A substitutional Ce impurity at the Ga site (CeGa) in wurtzite GaN (charge +1) was studied in HSE06, where its distance between Ce and its 3 nearest N neighbours equals 2.15 Å, its force constant k of the Ce–N stretch (3 nearest N atoms) equals 9.9 eV/Å², its interatomic distance r(Ce–N) to the 4th closest N atom equals 2.20 Å and its Ce–N stretching force constant for the 4th nearest N atom equals 8.1 eV/Å².